Calculated properties

* Ti2SnN in No. 194, +2% biaxial strain in the (0001) plane: PET-MAD-S 1.6 (machine-learned potential) strain energy per atom 7.360 meV per atom, mean in-plane stress (negative in compression) 4.092 GPa
* LiBa4Bi3O12 in No. 229, +1% uniaxial strain along [111]: DFT-r2SCAN strain energy per atom 0.592 meV per atom, uniaxial normal stress (compression negative) 1.454 GPa
* ZrTi3Si3Ge in No. 6, +3.6% shear strain between [100] and [010]: PET-MAD-S 1.6 (machine-learned potential) strain energy per atom 4.515 meV per atom, shear stress 2.593 GPa
* Hf3FeRh2 in No. 123, -1.2% biaxial strain in the (001) plane: DFT-PBEsol (remark: doubtful) strain energy per atom 2.490 meV per atom
* Sr3Mg2P4 in No. 12, +1% biaxial strain in the (100) plane: vdW-DF2 strain energy per atom 1.525 meV per atom, mean in-plane stress (negative in compression) 0.967 GPa
* Cr3Si in Pm-3n, +3% biaxial strain in the (001) plane: DFT-r2SCAN (remark: doubtful) strain energy per atom 33.79 meV per atom
* HfMnCoRh in No. 216, +1% uniaxial strain along [001]: MACE-MPA-0 (machine-learned potential) strain energy per atom 0.389 meV per atom, uniaxial normal stress (compression negative) 0.820 GPa
* CuSiP2 in I-42d, -2.4% uniaxial strain along [100]: PET-OMAD-S (machine-learned potential) strain energy per atom 0.422 meV per atom, uniaxial normal stress (compression negative) -0.352 GPa
* tetrataenite (NiFe), +3.38% shear strain between [001] and [100]: EAM (force field) strain energy per atom 12.18 meV per atom, shear stress 11.15 GPa
* YZnAl in No. 194, -1.2% biaxial strain in the (0001) plane: SevenNet-0 (machine-learned potential) strain energy per atom 2.227 meV per atom, mean in-plane stress (negative in compression) -1.422 GPa
* Hf3Zr3CoBi2 in P-62m, -0.5% biaxial strain in the (0001) plane: PET-MAD-S 1.6 (machine-learned potential) strain energy per atom 0.650 meV per atom, mean in-plane stress (negative in compression) -0.959 GPa
* SrLaCuS3 in Cmcm, +1.6% uniaxial strain along [010]: PET-OMAD-S (machine-learned potential) strain energy per atom 0.748 meV per atom, uniaxial normal stress (compression negative) 0.673 GPa